| Crystal | System | Method | Remark | Smallest-magnitude principal value of the ¹³⁹La hyperfine tensor [MHz] | Lanthanum-139 principal hyperfine constant A$_{2}$ (second largest in magnitude) [MHz] | ¹³⁹La A-tensor principal component (largest in magnitude) [MHz] |
|---|---|---|---|---|---|---|
| hexagonal La$_{2}$O$_{3}$ | $\mathrm{O_{i}}$, charge -1, spin 1/2, about C2h symmetry, nucleus: La with 8 O at 2.35 to 2.85 Å, 2.65 Å from the atom with the most spin, mean of 4 alike | hybrid DFT (HSE06) | this charge is never the stable one; the isotropic part lacks core polarization | -10.0 | -15.1 | -15.4 |